DFT results

1. Ir–acac bond scission in Ir(acac)(CO)2* yielding Ir(CO)2* + acac* on Ir(211) precovered by 5.5 H per nm², 1.82 nm² cell, acac: acetylacetonate: harmonic transition-state theory on optB88-vdW//rev-vdW-DF2 (remark: the same calculation in rev-vdW-DF2 missed its lab check on clean surfaces' barriers; may be too fast, as any rise to the separated fragments isn't counted) log10(s_r) at 300 °C, with s_r the reactive sticking coefficient without blocking by the layer 0.0
2. vanadium(III) nitride (VN) (P-6m2), Au diffusing by the vacancy mechanism, substitutional on the V site, paired with a V vacancy, chemical potentials limited by the elemental phases or spontaneous vacancy formation, competing compounds neglected: r2SCAN meta-GGA (remark: this method missed its lab check; a structure wasn't relaxed in its final electronic state; diffusion in real samples may be far faster) E_a for diffusion, equilibrium c_v, V-rich 6.81 eV, E_a for diffusion, equilibrium c_v, N-rich 4.10 eV